Simulation summary

| compound | symmetry | theory | remark | volume [Å³ per atom] |
|---|---|---|---|---|
| Mn2DySi2 | I4/mmm | DFT-HSE06 | doubtful | 17.8 |